compound	symmetry	system	functional	calculated band gap [eV]	experiment
monoclinic HfSe3	P21/m, No. 11	-2% biaxial strain in the (001) plane	TASK	0.4	unstrained HfSe3 (ZrSe3 type, P21/m): optical gap 1.02 eV (diffuse reflectance spectroscopy)
orthorhombic TaNb2VN4	Pmm2, No. 25	at 6 GPa	WC	0.0	-
Cd4STe3	P-43m	on the lattice of Hg4STe3	DFT-r2SCAN	1.0	-
C8H6N2O2Te4	P-1	-3% biaxial strain in the (010) plane	HSE06+D3(BJ)	0.0	-